DFT results

β-Ga2O3 [C2/m], C on O's site, on the O site with 3 Ga neighbours at a mean 1.91 Å, net spin 1 μB at charge +3 and 0 μB at charge +2, in a metastable form at charge +3 | HISS (remark: it has rearranged away from the named sites; one charge is never the lowest (negative U)) | mass-weighted displacement ΔQ between the charge states (+3/+2): 2.99 amu^½ Å | largest displacement of an atom between the charge states (+3/+2): 0.19 Å